Simulation summary

## Na5Ag2Tl5 in R-3m, (01-12) surface
r2SCAN meta-GGA results
specific surface energy: 0.37 J/m²

## monoclinic Mo1 O7 Te1 Zn2 in P21, No. 4
HSE06 hybrid DFT results
calculated E_gap: 4.88 eV

## orthorhombic Ca3 Ge4 Pd4 in Immm, No. 71, spin-orbit: if heavy
r2SCAN meta-GGA results
logarithmic average phonon frequency ω_log: 13.8 meV
defect-free London length λL calculated with r2SCAN, including the spin-orbit correction if any: 62 nm
clean-limit coherence length (r2SCAN, with any SOC correction): 3814 nm
r2SCAN λ⟨ω²⟩ with spin-orbit correction where applied: 100 meV²

## Cs2TiO3 in Cmcm
HSE06 hybrid DFT results
static dielectric constant κ: 13.3

## orthorhombic Fe5 Ga3 Ge2 in Cmcm, No. 63
r²SCAN+DMFT at 600 K with a fixed double counting results
visible light transmittance of a 10 nm metal film (DMFT): 25 %
band gap in the paramagnetic state (DMFT optics): 0.0 eV
conductivity spectral weight from 0 to 0.5 eV in DMFT, normalised to its band-theory value: 89 %
α(5000 nm) from DMFT: 26.1 per μm
DMFT-calculated reflectivity R at λ = 5000 nm: 83 %
share of incident solar energy absorbed by a flat surface in DMFT: 46.6 %

## orthorhombic N2 O1 Ti1 Zn2 in Cmc21, No. 36
r2SCAN meta-GGA results
B0: 164 GPa

## hexagonal Cu1 Ge1 Ho1 in P63mc, No. 186
r2SCAN meta-GGA results
ΔEf: -0.77 eV/atom

## orthorhombic Al4 Fe1 Sm1 in Pmma, No. 51
r2SCAN meta-GGA results
ΔEf: -0.40 eV/atom

## orthorhombic Mo1 P2 in Cmc21, No. 36
r²SCAN with the coupling to phonons results
Sommerfeld constant from r2SCAN with any spin-orbit coupling correction included: 1.43 mJ/(mol K²)

## (100)-oriented monoclinic Ag3 Li1 Mg1 surface in P21/m, No. 11
r2SCAN meta-GGA results
E_vac − EF: 3.65 eV

## triclinic O8 Ti1 V3 in P1, No. 1
r²SCAN+U results
shear modulus: 62 GPa
elastic modulus: 166 GPa

## trigonal Ga1 Mo1 Ru1 Zr3 in P3m1, No. 156
r²SCAN, with independent particles results
film extinction coefficient at 365 nm: 3.34
optical constant n of the film at a wavelength of 365 nm: 2.94